When oxygen vacancy with incorporated hydrogen near the interface between amorphous La2O3 and the amorphous SiO2 beneath it (in the amorphous SiO2, 0.3 Å away from interface 1) is calculated with HSE06 (remark: one site in one model; a metastable level; this method missed its lab check), the ε(+1/0) − E_VBM, a-La2O3 is 4.45 eV.
We ran TASK on oxygen vacancy near the a-La2O3/a-HfO2 interface (at a depth of 4.3 Å in amorphous HfO2 from interface 1, 3-fold coordinated by Hf) (remark: one site in one model; the same calculation in HSE06 missed its lab check) and found that its ε(+1/0) − E_VBM, a-La2O3 is 2.70 eV.